At the r2SCAN+rVV10 level, the NaCl-type NaI(100)/trigonal Nd₂O₂Se(01-11) interface shows a work of separation (WoS) of 0.296 J m⁻², a minimum distance across the interface d_min of 2.36 Å and an interface dipole (ID) of 0.133 eV.